Computed values

crystal	space group	system	method	result
WPd3	I4/mmm, tetragonal	uniaxial [110] strain of +1%	DFT-HSE06	lowest optical phonon frequency at Γ (imaginary shown as negative) 112.7 cm⁻¹
SnSi2	I4_1/amd, tetragonal	-	DFT-r2SCAN	lowest optical phonon frequency at Γ (imaginary shown as negative) 77.09 cm⁻¹; direction-averaged lattice contribution to the thermal conductivity at 300 K 46.32 W/mK; in-plane (⊥ c) lattice thermal conductivity at 300 K 53.48 W/mK; lattice thermal conductivity in the c direction at 300 K 32.00 W/mK; Tr(κL)/3 at 300 K with zero isotopic mass variance 54.18 W/mK
brownmillerite-type Sr2In2O5	-	uniaxial [100] strain of +0.8%	DFT-PBEsol	lowest optical phonon frequency at Γ (imaginary shown as negative) 58.72 cm⁻¹
In2Ga3As3Sb2	R3m, rhombohedral	in the In2Ga3P3Sb2 lattice	DFT-PBEsol	lowest optical phonon frequency at Γ (imaginary shown as negative) 22.11 cm⁻¹
chalcopyrite ZnSnAs2	-	-	DFT (LDA)	lowest optical phonon frequency at Γ (imaginary shown as negative) 60.93 cm⁻¹
CuHg2AlSe4	I-42m, tetragonal	-	DFT-r2SCAN	lowest optical phonon frequency at Γ (imaginary shown as negative) 33.30 cm⁻¹
HgZn5S4Te2	Cm, monoclinic	-	PET-MAD-S 1.6 (machine-learned potential)	lowest optical phonon frequency at Γ (imaginary shown as negative) 35.88 cm⁻¹
Mg2Hg2Se3Te	R3m, rhombohedral	under biaxial strain of +2% in the (11-20) plane, other dimensions fixed	MACE-MPA-0 (machine-learned potential)	lowest optical phonon frequency at Γ (imaginary shown as negative) 21.67 cm⁻¹
ZrGaZn2	I4/mmm, tetragonal	-	DFT-HSE06	lowest optical phonon frequency at Γ (imaginary shown as negative) 52.91 cm⁻¹
In5P2As3	I-4m2	-	MACE-MPA-0 (machine-learned potential)	lowest optical phonon frequency at Γ (imaginary shown as negative) 46.41 cm⁻¹
Cu2CdSnSe3Te	Cm, monoclinic	biaxially strained by -1% in the (010) plane	DFT-PBEsol	lowest optical phonon frequency at Γ (imaginary shown as negative) 42.23 cm⁻¹
In2GaAl3P6	C222	-	DFT-PBEsol	lowest optical phonon frequency at Γ (imaginary shown as negative) 72.27 cm⁻¹; relative permittivity εr (electronic contribution, averaged over directions) 9.543; direction-averaged lattice contribution to the thermal conductivity at 300 K 27.44 W/mK; Tr(κL)/3 at 300 K with zero isotopic mass variance 27.60 W/mK; n∞ (orientational average) 3.089
Lu3TaO7	C222_1, orthorhombic	-	DFT-PBEsol	lowest optical phonon frequency at Γ (imaginary shown as negative) 63.94 cm⁻¹
Ta5Pd2	I4/mmm	+0.8% biaxial strain in the (001) plane	MACE-MPA-0 (machine-learned potential)	lowest optical phonon frequency at Γ (imaginary shown as negative) 59.74 cm⁻¹
FePdPt2	P4/mmm, tetragonal	uniaxial [110] strain of +0.75%	N12	lowest optical phonon frequency at Γ (imaginary shown as negative) 94.69 cm⁻¹
Ac2YTl3Te6	C2/m, monoclinic	biaxially strained by +1% in the (010) plane	DFT-PBEsol	lowest optical phonon frequency at Γ (imaginary shown as negative) 28.36 cm⁻¹
Sc2PbSnO6	R-3, rhombohedral	-	DFT-PBEsol	lowest optical phonon frequency at Γ (imaginary shown as negative) 54.10 cm⁻¹; relative permittivity εr (electronic contribution, averaged over directions) 4.962; in-plane (⊥ c) lattice thermal conductivity at 300 K 3.525 W/mK; n∞ (orientational average) 2.228; linear birefringence (e-ray index minus o-ray index) -0.190
Sc3BiSeTe5	Cm, monoclinic	biaxially strained by +2% in the (100) plane	rVV10	lowest optical phonon frequency at Γ (imaginary shown as negative) 39.85 cm⁻¹
BaCd2Sb	P4mm, tetragonal	-	HISS	lowest optical phonon frequency at Γ (imaginary shown as negative) 43.27 cm⁻¹
Lu2CrO6	I-42m	-	DFT-PBEsol	lowest optical phonon frequency at Γ (imaginary shown as negative) 73.68 cm⁻¹; relative permittivity εr (electronic contribution, averaged over directions) 4.687; n∞ (orientational average) 2.165; linear birefringence (e-ray index minus o-ray index) -0.028
MgGa2Se4	R-3m	-	DFT (LDA)	lowest optical phonon frequency at Γ (imaginary shown as negative) 33.43 cm⁻¹
V2Nb2CN3	Amm2, orthorhombic	-	MACE-MPA-0 (machine-learned potential)	lowest optical phonon frequency at Γ (imaginary shown as negative) 145.1 cm⁻¹
Rb2HgF5	P4/mmm	-	DFT (LDA)	lowest optical phonon frequency at Γ (imaginary shown as negative) 49.38 cm⁻¹
La2Ag3Zn	Cm, monoclinic	-	DFT-PBEsol	lowest optical phonon frequency at Γ (imaginary shown as negative) 50.26 cm⁻¹; λe-ph 0.544; electron mean free path (EMFP) at 300 K 3.495 nm
LaAuZn2Si	Imm2, orthorhombic	-	DFT-PBEsol	lowest optical phonon frequency at Γ (imaginary shown as negative) 63.91 cm⁻¹; λe-ph 0.374; electron mean free path (EMFP) at 300 K 8.437 nm
GeF4	I-43m	at 2 GPa	HSE06+D3	lowest optical phonon frequency at Γ (imaginary shown as negative) 166.5 cm⁻¹
dolomite-type SrMgC2O6	-	under biaxial strain of +2% in the (0001) plane, other dimensions fixed	DFT-r2SCAN	lowest optical phonon frequency at Γ (imaginary shown as negative) 94.35 cm⁻¹; relative permittivity εr (electronic contribution, averaged over directions) 2.586; n∞ (orientational average) 1.608; linear birefringence (e-ray index minus o-ray index) -0.170
Pb3Si5	I-42m, tetragonal	-	DFT (LDA)	lowest optical phonon frequency at Γ (imaginary shown as negative) 47.79 cm⁻¹
antiperovskite Ca3SnO	-	under biaxial strain of +2.25% in the (110) plane, other dimensions fixed	DFT-r2SCAN	lowest optical phonon frequency at Γ (imaginary shown as negative) 88.94 cm⁻¹
MoSi2-type Ti2Pd	-	biaxially strained by -1.5% in the (100) plane	PET-OMat-S (machine-learned potential)	lowest optical phonon frequency at Γ (imaginary shown as negative) 153.1 cm⁻¹
2H-NbS2	-	under +4.5% shear between [1-100] and [0001]	HSE06+D3(BJ)	lowest optical phonon frequency at Γ (imaginary shown as negative) 38.64 cm⁻¹
Ga5Al2P4As3	R3m	-	DFT-PBEsol	lowest optical phonon frequency at Γ (imaginary shown as negative) 39.03 cm⁻¹